Task: estimate the HSE06 (partly with r2SCAN force constants) + T-matrix and Boltzmann transport result for Pb on C's site in 4H-SiC in P63mc (4H polytype, hexagonal (h) C site, neutral, 1e20 defects/cm³, averaged over directions) (remark: the same calculation in r2SCAN missed its lab check; from a small supercell, whose images affect the defect strongly).
Answer: lattice thermal conductivity κL at 300 K for a boundary mean free path of 20 nm 24.5 W/m·K, lattice thermal conductivity κL at 300 K for a boundary mean free path of 100 nm 51.0 W/m·K and lattice thermal conductivity κL at 300 K for a boundary mean free path of 1000 nm 78.7 W/m·K

Task: estimate the PBE0-D3(BJ)//ωB97X-D3(BJ) result for the gas-phase dissociative ionization e⁻ + MoCl2(OMe) → MoCl(OMe) + Cl⁺ + 2 e⁻ (remark: not checked against measurements).
Answer: thermodynamic threshold energy at 0 K 17.18 eV

Q: What does rev-vdW-DF2//r2SCAN+rVV10 give for the reaction SiH2Cl* → SiHCl* + H* (decomposition of an adsorbed fragment; the group's H moves to a surface Si atom that is three or more bonds from its site, and its Si atom bonds to a surface Si atom that is two bonds from its site) at the two atoms of one dimer (Si-SiH2Cl and Si-Cl) on otherwise clean Si(001)-2×1 at ε∥ = +3.0% (lateral cell area of 2.51 nm²) (remark: r2SCAN+rVV10 missed its lab check on barriers; a bare dimer is flat rather than buckled in some state; a lower path may exist; on this stretched face a flat dimer may be lower)?
A: The activation barrier is 1.30 eV and the Ea,rev is 2.08 eV.

Q: What does GGA-PBEsol give for polar orthorhombic (Pca2_1) Hf0.5Zr0.5O2, Si on 6.25% of cation sites, uncompensated O vacancies on 1.56% of O sites (zero stress, single Hf15Zr15Si2O63 SQS, single domain, axis 1 ∥ long axis, axis 3 ∥ P (fluorite reference)) (remark: not checked against measurements)?
A: The elastic stiffness C11 is 302 GPa, the elastic stiffness C22 is 369 GPa, the elastic stiffness C33 is 376 GPa, the elastic stiffness C23 is 133 GPa, the elastic stiffness C13 is 99 GPa and the elastic stiffness C12 is 124 GPa.

Task: estimate the PBEsol ΔSCF on r2SCAN+rVV10 geometries result for a surface Mo atom (bonded to H, O and 10 Mo, and to N of the adsorbate; 1.1 Å below the adsorbate-free surface's top heavy atom) beside the adsorbed product of the step NH3 → NH2* + H* (NH3 dissociates at a bond to H) on Mo(110)-(2×1) with 0.5 ML of O in threefold hollow sites (surface coverage 0.89 nm⁻²) (remark: the product may have lower forms).
Answer: Mo 3d5/2 core-electron binding energy (CEBE) from EF on a scale anchored to one measured line 228.17 eV and Mo 3d5/2 core-level shift with respect to the substrate line 0.27 eV

Task: estimate the r²SCAN result for an O atom (bonded to 3 Ga; 3.17 Å from the defect) at an O vacancy holding one H (charge +1; as H on metal; the missing O was bonded to 1 In and 3 Ga; nearest metals Ga at 2.0 Å, In at 2.3 Å, Ga at 2.4 Å, Ga at 2.9 Å and In at 3.6 Å) in amorphous InGaO_x (In/Ga = 1/5) (remark: such values missed their lab check; a learned potential made the glass).
Answer: ¹⁷O C_Q 6.63 MHz and ηQ 0.52

Q: What does r²SCAN give for one additional C atom incorporated in an amorphous Ta4N5 matrix (in one cell, at the most stable site, with nearby atoms Ta 2.08, Ta 2.13, Ta 2.13, Ta 2.19, Ta 2.32 Å away) (remark: a learned potential made the glass)?
A: The Bader charge on C is -1.81 e, the approximate volume change per added C atom is 0.4 Å^3 and the maximum host-atom displacement (Ta atom) is 1.10 Å.

Task: estimate the r²SCAN result for F_i in a-In-Ga-O (In:Ga = 3:1) (net charge -1, twofold-coordinated fluoride, Ga–F = 1.95 Å, In–F = 2.33 Å) (remark: a learned potential made the glass).
Answer: highest harmonic vibrational frequency of the defect atoms (host fixed) 404 cm-1 and Bader charge on that F atom -0.82 e